crystal & system & theory & remark & adsorption energy E_ads (negative = exothermic) [eV] \\
\hline
SiH3(NMe2) adsorbed on dried amorphous SiO2, with strained, exposed Si and 1.4 free OH per nm² & coverage 0.69 per nm², intact & ωB97M-V//r²SCAN+rVV10 & the same calculation in r2SCAN+rVV10 missed its lab check; one small patch, and a learned potential made the glass; the surface is metastable, as it has a lower form; at best metastable, as a reacted form is lower in r2SCAN+rVV10 & -1.83 \\